compound; symmetry; case; theory; remark; result
O-precovered Ru(0001) (0.25 ML, hcp sites, 2×2); -; "C atom (in C6H14NSi; bonded to H, N and 2 C; one of 2 alike) of reacted SiH3(NiPr2) (split into C6H14NSi (on O and Ru) and 3 × H (on Ru)), θ = 0.99 nm⁻²"; r²SCAN on r²SCAN+rVV10 geometries; "other products may be lower; the hole is probably overscreened in this small cell"; "Bader atomic charge q(C) in the core-hole final state, hole charge counted -0.69 e; screening electrons gained by the adsorbate with the core hole (Bader count, which overstates charge transfer) 0.42"
α-cristobalite SiO2(101) surface with 4.9 single silanol groups per nm²; -; "C atom (in C3H8Si; bonded to 3 H and Si; one of 2 alike) of the adsorbed product of the step O-SiMe3* + H → O-SiMe2(CH2)* + H2 (earlier: SiMe3(NMe2) binds at O-H and loses NMe2 as HNMe2), θ = 0.61 nm⁻²"; r²SCAN on r²SCAN+rVV10 geometries; the product may have lower forms; "atoms-in-molecules (AIM) charge on C in the ground state -0.78 e; Bader atomic charge q(C) in the core-hole final state, hole charge counted -1.41 e; screening electrons gained by the adsorbate with the core hole (Bader count, which overstates charge transfer) 0.07"
clean TiN(100) slab; -; "C atom (in C6H18N3Sn; bonded to 3 H and N; one of 6 alike) of reacted Sn(NMe2)4 (split into C6H18N3Sn (on Ti) and C2H6N (on Ti)), θ = 0.86 nm⁻²"; r²SCAN on r²SCAN+rVV10 geometries; other products may be lower; "atoms-in-molecules (AIM) charge on C in the ground state 0.29 e; range (max − min) of C 1s shifts over like atoms in the initial-state approximation 0.41 eV"
hydroxylated α-Al2O3(0001) (15.3 bridging OH/nm²); -; "C atom (in C3H7Cl2Si; bonded to 3 H and C) of the adsorbed product of the step O-H* + Si(nPr)Cl3 → O-Si(nPr)Cl2* + HCl, θ = 0.73 nm⁻²"; r²SCAN on r²SCAN+rVV10 geometries; the product may have lower forms; "atoms-in-molecules (AIM) charge on C in the ground state -0.02 e; Bader atomic charge q(C) in the core-hole final state, hole charge counted -1.10 e; screening electrons gained by the adsorbate with the core hole (Bader count, which overstates charge transfer) 0.08"
clean W(110) surface; -; "C atom (in C5H5Ru; bonded to H, 2 C and Ru; one of 5 alike) of the adsorbed product of the step RuCp2 → Ru(C5H5)* + C5H5*, θ = 0.88 nm⁻²"; r²SCAN on r²SCAN+rVV10 geometries; the product may have lower forms; "atoms-in-molecules (AIM) charge on C in the ground state -0.15 e; Bader atomic charge q(C) in the core-hole final state, hole charge counted -1.25 e; screening electrons gained by the adsorbate with the core hole (Bader count, which overstates charge transfer) 0.82; range (max − min) of C 1s shifts over like atoms in the initial-state approximation 0.10 eV"
clean amorphous InGaZnO4; -; "C atom (bonded to 2 H and 2 C; one of 2 alike) of intact adsorbed Ru(EtCp)2, θ = 0.86 nm⁻²"; r²SCAN on r²SCAN+rVV10 geometries; "one small patch, and a learned potential made the glass; a bond of the surface opens"; "atoms-in-molecules (AIM) charge on C in the ground state 0.06 e; Bader atomic charge q(C) in the core-hole final state, hole charge counted -1.09 e; screening electrons gained by the adsorbate with the core hole (Bader count, which overstates charge transfer) 0.12; range (max − min) of C 1s shifts over like atoms in the initial-state approximation 0.07 eV"
clean Mo(110) surface; -; "C atom (in CH3OS; bonded to 3 H and S) of reacted MeSO3H (split into CH3OS (on Mo), O (on Mo) and OH (on Mo)), θ = 0.89 nm⁻²"; r²SCAN on r²SCAN+rVV10 geometries; other products may be lower; "atoms-in-molecules (AIM) charge on C in the ground state -0.13 e; Bader atomic charge q(C) in the core-hole final state, hole charge counted -1.12 e; screening electrons gained by the adsorbate with the core hole (Bader count, which overstates charge transfer) 0.73"
clean Rh(111) surface; -; "C atom (bonded to 3 H and C; one of 2 alike) of intact adsorbed AlMe2(OiPr), θ = 1.01 nm⁻²"; r²SCAN on r²SCAN+rVV10 geometries; "partly dissociated, with a bond stretched by over 18%; at best metastable, as a reacted form is lower"; "atoms-in-molecules (AIM) charge on C in the ground state 0.06 e; Bader atomic charge q(C) in the core-hole final state, hole charge counted -1.08 e; screening electrons gained by the adsorbate with the core hole (Bader count, which overstates charge transfer) 0.41; range (max − min) of C 1s shifts over like atoms in the initial-state approximation 0.13 eV"
gaseous N,N'-diisopropylformamidine (HiPr-fmd); -; "C atom (bonded to 3 H and C; the higher in binding energy of 2 such; one of 2 alike), isolated molecule"; r²SCAN on r²SCAN+rVV10 geometries; -; "atoms-in-molecules (AIM) charge on C in the ground state 0.02 e; Bader atomic charge q(C) in the core-hole final state, hole charge counted -1.09 e; range (max − min) of C 1s shifts over like atoms in the initial-state approximation 0.31 eV"
clean Ir(111) surface; -; "C atom (in C3H9Si; bonded to 3 H and Si; one of 3 alike) of reacted SiMe3Cl (split into C3H9Si (on Ir) and Cl (on Ir)), θ = 0.98 nm⁻²"; r²SCAN on r²SCAN+rVV10 geometries; other products may be lower; "atoms-in-molecules (AIM) charge on C in the ground state -0.72 e; Bader atomic charge q(C) in the core-hole final state, hole charge counted -1.41 e; screening electrons gained by the adsorbate with the core hole (Bader count, which overstates charge transfer) 0.55; range (max − min) of C 1s shifts over like atoms in the initial-state approximation 0.06 eV"
amorphous HfO2 surface at a coverage of 6.7 OH per nm²; -; "C atom (bonded to 3 H and Si; one of 3 alike) of intact adsorbed SiMe3(OMe), θ = 0.84 nm⁻²"; r²SCAN on r²SCAN+rVV10 geometries; one small patch, and a learned potential made the glass; "atoms-in-molecules (AIM) charge on C in the ground state -0.63 e; Bader atomic charge q(C) in the core-hole final state, hole charge counted -1.43 e; screening electrons gained by the adsorbate with the core hole (Bader count, which overstates charge transfer) 0.09; range (max − min) of C 1s shifts over like atoms in the initial-state approximation 0.36 eV"
4H-SiC; P63mc; N on C's site next to interstitial O, 4H polytype, charge -1, on the C site with 4 Si at 1.89 Å; r2SCAN; -; "C Bader charge (one atom, 3.6 Å from the defect center) -2.69 e; average partial charge from Bader analysis of 2 silicon atoms 3.7 Å away from the defect center 2.71 e; C Bader charge (one atom, 3.8 Å from the defect center) -2.75 e; average partial charge from Bader analysis of 2 silicon atoms 4.2 Å away from the defect center 2.75 e; C Bader charge (one atom, 4.6 Å from the defect center) -2.71 e"
clean Co(0001) surface; -; "C atom (in C7H10Pt; bonded to 3 H and Pt) of reacted Pt(MeCp)Me3 (split into C7H10Pt (on Co) and 2 × CH3 (on Co)), θ = 1.19 nm⁻²"; r²SCAN on r²SCAN+rVV10 geometries; other products may be lower; "atoms-in-molecules (AIM) charge on C in the ground state -0.16 e; Bader atomic charge q(C) in the core-hole final state, hole charge counted -1.07 e; screening electrons gained by the adsorbate with the core hole (Bader count, which overstates charge transfer) 0.87"
bare NiAl(110); -; "C atom (bonded to 3 H and Si; one of 2 alike) of intact adsorbed SiMe2(NMe2)2, coverage 1.08 per nm²"; r²SCAN on r²SCAN+rVV10 geometries; -; "atoms-in-molecules (AIM) charge on C in the ground state -0.80 e; range (max − min) of C 1s shifts over like atoms in the initial-state approximation 0.34 eV"
gaseous triethylantimony (SbEt3); -; "C atom (bonded to 2 H, C and Sb; one of 3 alike), molecule in vacuo"; r²SCAN on r²SCAN+rVV10 geometries; -; "atoms-in-molecules (AIM) charge on C in the ground state -0.31 e; Bader atomic charge q(C) in the core-hole final state, hole charge counted -1.16 e"
amorphous Si3N4 with areal densities of 4.3 × 10¹⁴ NH2/cm² and 4.3 × 10¹⁴ NH/cm²; -; "C atom (in C9H10O2Ru; bonded to 3 H and C) of reacted RuCpEt(CO)2 (inserted into a surface Si-N bond), θ = 0.86 nm⁻²"; r²SCAN on r²SCAN+rVV10 geometries; "one small patch, and a learned potential made the glass; the surface is metastable, as it has a lower form; other products may be lower"; "atoms-in-molecules (AIM) charge on C in the ground state 0.05 e; Bader atomic charge q(C) in the core-hole final state, hole charge counted -1.08 e; screening electrons gained by the adsorbate with the core hole (Bader count, which overstates charge transfer) 0.10"
gaseous butanal; -; C atom (bonded to H, O and C), molecule in vacuo; r²SCAN on r²SCAN+rVV10 geometries; -; "atoms-in-molecules (AIM) charge on C in the ground state 0.99 e; Bader atomic charge q(C) in the core-hole final state, hole charge counted 0.01 e"
bare Cu(111); -; C atom (bonded to 2 C and S) of intact adsorbed PhSH, coverage 1.14 per nm²; r²SCAN on r²SCAN+rVV10 geometries; -; "atoms-in-molecules (AIM) charge on C in the ground state -0.30 e; Bader atomic charge q(C) in the core-hole final state, hole charge counted -1.27 e; screening electrons gained by the adsorbate with the core hole (Bader count, which overstates charge transfer) 0.73"
clean Si(100)-p(2×2) surface with asymmetric dimers; -; C atom (bonded to O and Mo, and to Si of the surface) of intact adsorbed Mo(CO)6, θ = 0.85 nm⁻²; r²SCAN on r²SCAN+rVV10 geometries; at best metastable, as a reacted form is lower; atoms-in-molecules (AIM) charge on C in the ground state -0.10 e
hydroxylated monoclinic ZrO2(-111), with 4.5 bridging OH per nm²; -; C atom (bonded to 2 H, O and C) of intact adsorbed EtOH, coverage 0.75 per nm²; r²SCAN on r²SCAN+rVV10 geometries; a bond of the surface opens; "atoms-in-molecules (AIM) charge on C in the ground state 0.47 e; Bader atomic charge q(C) in the core-hole final state, hole charge counted -0.60 e; screening electrons gained by the adsorbate with the core hole (Bader count, which overstates charge transfer) 0.16"